MoAl5 (space group P6322), neutral Al-on-Mo antisite defect, 48-atom cell
functional: AM05
electronic density of states near the Fermi level (within about 0.4 eV): 0.282 states/eV per atom

ordered Al0.25In0.25Ga0.5Sb0.5As0.5 (space group Pm)
functional: PET-MAD-S 1.6 (machine-learned potential)
Voigt–Reuss–Hill shear modulus: 30.43 GPa
isotropic Young's modulus in the Voigt–Reuss–Hill (VRH) scheme: 76.97 GPa
ω_max(Γ) of the simulation cell: 328.8 cm⁻¹
formation energy referenced to the Pm phases of AlInGa2Sb4 and AlInGa2As4: 24.92 meV atom⁻¹

ScTaNb2Re2 (space group Imm2)
functional: PET-OMAD-S (machine-learned potential)
Voigt–Reuss–Hill shear modulus: 59.94 GPa
isotropic Young's modulus in the Voigt–Reuss–Hill (VRH) scheme: 163.1 GPa
ω_max(Γ) of the simulation cell: 328.2 cm⁻¹
formation energy referenced to the Cm phases of ScNb3Re2 and ScTa3Re2: 12.05 meV atom⁻¹

ordered Sc0.5In0.25Ga0.25N (space group Pmm2)
functional: PBEsol
remark: doubtful: the cell and its end members may not have kept one structure
formation energy referenced to the Pmmn phases of ScInN2 and ScGaN2: 32.00 meV atom⁻¹